Within r2SCAN meta-GGA, Fe substituting for Co (site 3 of 3) in RuCoAl2 (space group P4mm) (1 in 12) is found to have a density of states within about 0.4 eV of the Fermi energy of 0.551 states/eV per atom.
Within DFT (PBEsol), a neutral V_Ca center in monoclinic CrCa₂PO₇ (space group Cm) (33-atom cell) is found to have a density of states within about 0.4 eV of the Fermi energy of 0.313 states/eV per atom, a spin polarisation near the Fermi level of 44.23 %, a net spin magnetic moment per cell of 1 μB and a highest spin moment of any atom of 0.293 μB.